Computed values

We ran HSE on alpha′-digallium trisulfide (space group Cc, monoclinic) (-0.5% [010] uniaxial strain) and found that its lowest zone-centre optic mode frequency (negative when imaginary) is 73.10 cm-1.
When stannite Cu₂ZnGeTe₄ (-4.5% [110] uniaxial strain) is calculated with HSE, the calculated electronic band gap is 0.19 eV.